Computed values

Formula, Space group, System, Theory, Remark, Surface energy [J/m²], experiment
CrWN2(11-20), "R3m, no. 160", 8.5 Å film, MACE-MPA-0 (machine-learned potential), not the ground state, 1.7, -
ordered Hg0.5Zn0.5S(010), "Cm, no. 8", 5.9 Å film, GAM, doubtful: it includes the strain energy of another functional's geometry, 0.3, -
Ge3Si2C, P3m1, "(11-20) surface, 9.3 Å film", PET-OMAD-S (machine-learned potential), -, 0.9, -
Mg6La2Ge3(10-10), "P-62m, no. 189", 7.1 Å film, r²SCAN, -, 1.0, -
WPd2(100), "Immm, no. 71", 5.5 Å film, rMS-RPBEl, doubtful: it includes the strain energy of another functional's geometry, 2.2, -
Ag3Al, R-3m, "(11-20) surface, 4.3 Å film", DFT-LDA, doubtful: it includes the strain energy of another functional's geometry, 1.3, -
NaSrAs(110), "F-43m, no. 216", 7.6 Å film, SOGGA, -, 0.6, -
ordered Ba0.5Sr0.5Al(110), "Cmcm, no. 63", 4.4 Å film, PET-OMAD-S (machine-learned potential), -, 0.6, -
Ti2TaW2Mo4(100), "C2/m, no. 12", 12.7 Å film, r²SCAN, -, 3.2, -
V3CoNi2(110), "P4/mmm, no. 123", 5.3 Å film, HSE, doubtful: it includes the strain energy of another functional's geometry, 2.9, -
AgGe2As3, Cc, "(010) surface, 6.1 Å film", r²SCAN+D3(BJ)-ATM+SOC, doubtful: it includes the strain energy of another functional's geometry, 0.7, -
La4CoTe2, I4/mmm, "(100) surface, 9.7 Å film", HSE, doubtful: it includes the strain energy of another functional's geometry, 0.5, -
HfNiAuAl(10-10), "P-3m1, no. 164", 3.7 Å film, r²SCAN, -, 2.2, -
AlSnS2(11-20), "R-3m, no. 166", 5.2 Å film, SCAN+rVV10, doubtful: it includes the strain energy of another functional's geometry, 0.8, -
HfIrCoAl, F-43m, "(110) surface, 6.5 Å film", GGA-PBEsol, -, 2.2, -
Ti5Zn2Al(100), "I4/mmm, no. 139", 7.9 Å film, GGA-PBEsol, -, 1.9, -
Y3Cu2Zn4(110), "C2/m, no. 12", 7.9 Å film, r²SCAN, -, 1.3, -
BaPtZn3, Cmc21, "(010) surface, 18.0 Å film", r²SCAN, "doubtful: the cells may differ in a second way, such as a distortion that only some of them made, so their differences needn't come from the stated change", 0.6, -
ZnTe(100), "P42/mnm, no. 136", 18.5 Å film, vdW-DF2, doubtful: it includes the strain energy of another functional's geometry, 0.1, "ZnTe (F-43m): surface energy = 0.56 J/m² ((110) face, fracture energy, fracture experiments)"
BaWO4(001), "P21/m, no. 11", 14.6 Å film, r²SCAN, -, 0.4, -
Co3Pt2Ni4(110), "C2/m, no. 12", 9.7 Å film, EAM (force field), -, 2.6, -
PdPtGe(11-20), "P3m1, no. 156", 6.1 Å film, DFT-LDA, doubtful: it includes the strain energy of another functional's geometry, 1.8, -
Ag3Cu(110), "P4/mmm, no. 123", 4.0 Å film, HSE03, doubtful: it includes the strain energy of another functional's geometry, 0.9, -
SrSnO3(110), "Cmcm, no. 63", 6.1 Å film, r²SCAN, -, 1.2, -
Ag5Se4, I4/m, "(101) surface, 11.8 Å film", PET-MAD-S 1.6 (machine-learned potential), "doubtful: the cells may differ in a second way, such as a distortion that only some of them made, so their differences needn't come from the stated change", 0.1, -
MgPd2As, Cmcm, "(100) surface, 8.3 Å film", GGA-PBEsol, -, 1.1, -
FeCo4Ni7(001), "P-1, no. 2", 18.0 Å film, GGA-PBEsol, -, 2.4, -
Tl3SeF(010), "P21/m, no. 11", 4.2 Å film, PET-MAD-S 1.6 (machine-learned potential), -, 0.1, -
GaVO4(001), "C2/m, no. 12", 6.2 Å film, PET-MAD-S 1.6+D3(BJ) (machine-learned potential), -, 0.6, -
RbAgHgTe2(100), "C2/m, no. 12", 20.6 Å film, r²SCAN, -, 0.2, -
ordered Cd0.2Zn0.8S0.6Te0.4(010), "Imm2, no. 44", 4.1 Å film, r²SCAN, -, 0.3, -
MnFe2Ni3(110), "Amm2, no. 38", 4.9 Å film, BLYP, doubtful: it includes the strain energy of another functional's geometry, 1.9, -